Calculated properties

formula  system  theory  remark  distance of the incident particle from the nearest target atom 5.6 fs into the simulation [Å]  distance of the incident particle from the nearest target atom 6.6 fs into the simulation [Å]  distance of the incident particle from the nearest target atom 19.1 fs into the simulation [Å]  distance of the incident particle from the nearest target atom 32.2 fs into the simulation [Å]  distance of the incident particle from the nearest target atom 35.6 fs into the simulation [Å]  distance of the incident particle from the nearest target atom 45.7 fs into the simulation [Å]
clean (100) surface of silicon with buckled dimers in a p(2×2) arrangement  one impact of a neutral 25 eV H atom, normally incident, aimed 1.79 Å from a top-layer Si atom and 0.84 Å from one 1.4 Å deep, substrate temperature 0 K, depths relative to the highest substrate atom, negative above it  r2SCAN molecular dynamics  the pseudopotentials make the closest collision's repulsion too low; one trajectory, not a mean  0.99  1.35  1.53  1.30  0.72  1.09